Q: What does hybrid DFT (HSE06) give for Ga₄Pb [I4/m, no. 87] (at the lattice parameters of Al₄Pb)?
A: The lowest zone-center optical phonon frequency (negative if imaginary) is 57.04 1/cm.